trigonal VHfS$_4$ [P-3m1, No. 164]; r2SCAN+rVV10 (remark: doubtful: it includes the strain energy of another functional's geometry); formation energy from the elements -1.42 eV atom⁻¹
tetragonal GaMgYLa [P4mm, No. 99]; DFT (PBEsol); formation energy from the elements -0.35 eV atom⁻¹
hexagonal MoO$_3$ [P6$_3$, No. 173]; RPA@r2SCAN; formation energy from the elements -1.83 eV atom⁻¹ [observed: MoO3 (orthorhombic, Pnma): formation enthalpy = -745 kJ/mol, or -1.93 eV/atom (298 K)]
monoclinic SnPb$_2$MgSe$_2$S$_2$ [Cm, No. 8], 1 + 1 superlattice; MACE-MPA-0 (machine-learned potential); formation energy from the elements -0.68 eV atom⁻¹
ζ-Nb$_4$C$_3$; PET-OMat-S (machine-learned potential); formation energy from the elements -0.55 eV atom⁻¹
orthorhombic Ir$_5$W [Cmmm, No. 65]; DFT (PBEsol); formation energy from the elements -0.22 eV atom⁻¹
monoclinic PtNiCoFe [Pm, No. 6], 2 + 2 superlattice; PET-OMat-S (machine-learned potential); formation energy from the elements -0.12 eV atom⁻¹
monoclinic NbTaTi$_2$C$_3$ [Cm, No. 8], 1 + 1 superlattice; PET-OMAD-S (machine-learned potential); formation energy from the elements -0.82 eV atom⁻¹